Simulation summary

N on As's site next to a vacancy of Ga in zinc-blende GaAs (space group F-43m) (charge -2, spin 1/2, about C1 symmetry, nucleus: As with 3 Ga at 2.44 to 2.47 Å, with the most spin) was studied in r2SCAN on HSE06 geometries, where its C$_{Q}$(⁷⁵As) equals 46.0 MHz and its atomic spin population (Voronoi partitioning) equals 0.282 electrons.

the gas-phase dissociation AlH2(NMe3) → AlH2 + NMe3 was studied in r2SCAN-D4//ωB97X-D3(BJ) (remark: not checked against measurements), where its BDE at 0 K equals 1.23 eV.

An O atom (bonded to 1 In, 1 Ga and 1 Zn; 3.01 Å from the defect) at an O vacancy (charge 0; the missing O was bonded to 1 In, 1 Ga and 1 Zn; nearest metals Ga at 1.5 Å, Zn at 1.6 Å, In at 2.2 Å, Zn at 3.3 Å and Zn at 3.4 Å) in amorphous In-Ga-Zn-O (In:Ga:Zn = 2:1:2) was studied in HSE06 on r2SCAN geometries (remark: such values missed their lab check; a learned potential made the glass), where its oxygen-17 quadrupolar coupling C_Q equals 4.77 MHz.

the B-decorated interface (8.2 B/nm²) between the Al and Al$_{2}$ terminations of θ-CuAl$_{2}$(110) (from bottom to top, no twist between close-packed directions) was studied in DFT (PBEsol) (remark: the same calculation in r2SCAN missed its lab check; an idealized interface; the parted faces rebuild; a lower structure may exist), where its work of separation at the weakest cut equals 2.49 J/m2.

the gas-phase reaction CH3CH(OH)CH2NCH2 → CH2CHCH2NCH2 + H2O was studied in ωB97M-V//PBE0-D3(BJ) (remark: not checked against measurements), where its enthalpy of reaction at 298 K equals 70.4 kJ/mol.

Within scalar-relativistic ωB97M-V, an isolated pair of neutral In and Pt atoms (lowest electronic state found, head-on collision, by centre-of-mass energy) (remark: not checked against measurements; lacks spin-orbit coupling, which matters here) is found to have a minimum internuclear distance at a collision energy of 1 eV of 1.947 Å, a minimum internuclear distance at a collision energy of 3 eV of 1.875 Å, a minimum internuclear distance at a collision energy of 10 eV of 1.722 Å, a minimum internuclear distance at a collision energy of 30 eV of 1.520 Å, a minimum internuclear distance at a collision energy of 100 eV of 1.255 Å and a minimum internuclear distance at a collision energy of 300 eV of 1.003 Å.

Within DFT (r2SCAN), Si incorporated on the Ga sublattice complexed with Si incorporated on the Ga sublattice in monoclinic InGaZnO$_{4}$ (space group P2/m, no. 10) (Ga and Zn ordered in rows, charge +2, Ci but nearly C2h symmetry, local vibrational mode: the 2nd highest of 8) (remark: its lab check passed, but had no case like this) is found to have a Δω$_{harm}$ (²⁸Si → ³⁰Si, both defect Si atoms) of -12.7 cm^-1.

Within PBEsol on HSE06 geometries, Al on Zr's site in monoclinic ZrO2 (space group P21/c) (charge +1, spin 1, about C1 symmetry, nucleus: O with 1 Al at 2.00 Å and 3 Zr at 2.13 to 2.36 Å, 2.89 Å from the atom with the most spin) (remark: a lower, rearranged state exists) is found to have an a$_{iso}$(¹⁷O) of -1.24 MHz, an anisotropic part b of the ¹⁷O hyperfine interaction (A∥ = a$_{iso}$ + 2b) of -2.81 MHz, a ¹⁷O quadrupolar coupling constant C$_{Q}$ of -0.95 MHz and an atomic spin population (Voronoi partitioning) of 0.054 electrons.